AgNiSn2 (P-3m1, no. 164) by PW91 -> calculated energy gap 0.00 eV
LaPb2TaO6 (C2/m, no. 12), ε_biax = +1.2% in the (001) plane by DFT-r2SCAN -> calculated lowest direct band-gap energy E_dir 2.370 eV